With r²SCAN-L, we obtain for Ca5Ga4Sn (P4/mmm) a density of states within about 0.2 eV of the Fermi level of 0.415 states/eV per atom.
With PBEsol, we obtain for Pt5RhRu4 (P4/mmm) (with the lattice vectors of RhPt5Cu4) (remark: doubtful) a density of states within about 0.2 eV of the Fermi level of 1.267 states/eV per atom.